First-principles data

Task: estimate the PET-OMat-S (machine-learned potential) result for tetragonal HfCo4Ge6 (I-42m).
Answer: heat of formation -0.3 eV per atom